Simulation summary

Crystal  Space group  Functional  Maximum ρλ over the transport axes [×10⁻¹⁶ Ω m²]
Pd5Pb3  C2/c  r2SCAN meta-GGA  19.6